First-principles data

At the r2SCAN-D4//ωB97X-D3(BJ) level, the gas-phase dissociative electron attachment e⁻ + AlEt2Cl → AlEtCl⁻ + C2H5 (remark: not checked against measurements) shows a reaction threshold energy from thermochemistry at 0 K of 1.61 eV.